Computed values

Nd3Si2O8Cl (Pnma)
functional: r²SCAN
lattice vibrational free energy at 50 K: 73 meV/atom
lattice vibrational free energy at 100 K: 72 meV/atom
lattice vibrational free energy at 200 K: 62 meV/atom
lattice vibrational free energy at 298 K: 45 meV/atom
lattice vibrational free energy at 600 K: -41 meV/atom
lattice vibrational free energy at 1000 K: -210 meV/atom

Rb4La3CeSe8 (R-3m)
functional: r²SCAN+rVV10
lattice vibrational free energy at 50 K: 19 meV/atom
lattice vibrational free energy at 100 K: 12 meV/atom
lattice vibrational free energy at 200 K: -16 meV/atom
lattice vibrational free energy at 298 K: -56 meV/atom
lattice vibrational free energy at 600 K: -223 meV/atom
lattice vibrational free energy at 1000 K: -504 meV/atom

ordered InAs0.25P0.75 (P-43m, No. 215)
functional: r²SCAN+rVV10
lattice vibrational free energy at 50 K: 35 meV/atom
lattice vibrational free energy at 100 K: 30 meV/atom
lattice vibrational free energy at 200 K: 11 meV/atom
lattice vibrational free energy at 298 K: -19 meV/atom
lattice vibrational free energy at 600 K: -152 meV/atom
lattice vibrational free energy at 1000 K: -387 meV/atom

LiSr2ReN4 (P21/m)
functional: r²SCAN
lattice vibrational free energy at 50 K: 66 meV/atom
lattice vibrational free energy at 100 K: 63 meV/atom
lattice vibrational free energy at 200 K: 52 meV/atom
lattice vibrational free energy at 298 K: 33 meV/atom
lattice vibrational free energy at 600 K: -62 meV/atom
lattice vibrational free energy at 1000 K: -243 meV/atom